First-principles data

the study of doping limits (r2SCAN, against HSE06's band edges) predicts that ZnMg2O3 (space group P-3m1) has an n-type doping limit below the CBM of 1.02 eV and a VBM-referenced Fermi energy at the hole-doping limit of 0.54 eV. the study of doping limits (r2SCAN+rVV10, against HSE06's band edges) gives Na3BN2 (space group P21/c) an n-type doping limit below the CBM of -0.12 eV, a VBM-referenced Fermi energy at the hole-doping limit of 0.88 eV and a max(n-type doping limit below CBM, p-type doping limit above VBM) of 0.88 eV.